{"compound": "amorphous InGaZnO4 (cooled at 270 K/ps)", "system": "Ga atom (bonded to 5 O; 2.47 Å from the defect) at interstitial H (charge -1; as a hydroxyl; nearest metals Ga at 2.5 Å, Ga at 2.6 Å, Zn at 2.6 Å, Ga at 2.8 Å and Zn at 2.9 Å)", "method": "HSE06 on r2SCAN geometries", "remark": "such values missed their lab check; a learned potential made the glass; it may ionize in a larger cell; metals trap two of the electrons, and in HSE06 such forms are almost never as stable as charge +1", "⁷¹Ga quadrupole coupling C_Q (eQV_zz/h) [MHz]": -16.1}
{"compound": "amorphous Ga2O3", "system": "Ga atom (bonded to 4 O; 3.39 Å from the defect) at an O vacancy holding two H (charge 0; as two H on metals; the missing O was bonded to 3 Ga; nearest metals Ga at 1.6 Å, Ga at 1.8 Å, Ga at 2.7 Å, Ga at 2.8 Å and Ga at 3.4 Å)", "method": "DFT (r2SCAN)", "remark": "such values missed their lab check; a learned potential made the glass", "⁷¹Ga quadrupole coupling C_Q (eQV_zz/h) [MHz]": 35.0, "asymmetry parameter of the nuclear quadrupole interaction": 0.33}